{"compound": "amorphous In-Ga-Zn oxide (In:Ga:Zn = 2:1:1)", "system": "In atom (bonded to 6 O; 2.87 Å from the defect) at an O vacancy holding one H (charge -1; as H on metal; the missing O was bonded to 1 In, 2 Ga and 1 Zn; nearest metals Ga at 1.6 Å, Ga at 1.6 Å, Zn at 2.1 Å, In at 2.1 Å and In at 3.7 Å)", "method": "DFT-r2SCAN", "remark": "not checked against measurements; a learned potential made the glass; it may ionize in a larger cell; metals trap two of the electrons, and in HSE06 such forms are almost never as stable as charge +1; without the cell's charged background, about 0.2 eV higher per unit of positive charge; with the core hole its sign may differ", "In 1s BE shift (initial state only) vs. mean In BE of the defect-free film [eV]": 0.27, "defect-induced initial-state shift in the In 1s binding energy of the same atom [eV]": 0.10}
{"compound": "reaction MoCp2Cl2* → MoCpCl2* + (Cp)* on Mo(110) precovered with 14.3 Zn per nm²", "system": "slab cell with a surface area of 1.75 nm²", "method": "harmonic transition-state theory on r²SCAN+rVV10//rev-vdW-DF2", "remark": "the same calculation in rev-vdW-DF2 missed its lab check on clean surfaces' barriers; the path may rise further; only an estimate, as no saddle converged; may be too fast, as any rise to the separated fragments isn't counted", "log₁₀ of the forward rate constant kf (s⁻¹) at 200 °C": -2.0, "log₁₀ of the forward rate constant kf (s⁻¹) at 300 °C": 0.7, "log₁₀ of the forward rate constant kf (s⁻¹) at 400 °C": 2.6, "common logarithm of the reaction probability per molecule striking the surface from the gas at 300 °C": -3.5}
{"compound": "Mo2N", "space_group": "I4_1/amd", "system": "vanadium interstitial migration", "method": "DFT-r2SCAN", "remark": "not checked against measurements; the host's order may not be its lowest; the perfect host can distort, which makes this less sure; the ideal crystal is unstable in this method", "solution energy at the highest saddle point, relative to bulk V [eV]": 4.72}
{"compound": "SiH3Cl* → SiH3* + Cl* on Mo3Si(110), Si-terminated, 3.0 CO nm⁻² precoverage", "system": "slab cell with a surface area of 1.35 nm²", "method": "rev-vdW-DF2", "transition-state Si–Cl bond length for the bond being broken [Å]": 2.67, "magnitude of the imaginary vibrational wavenumber at the saddle point, slab kept rigid [cm-1]": 75, "Q_ads^TS (Bader, net) [e]": -0.75, "ZPE correction to the forward barrier [eV]": -0.03}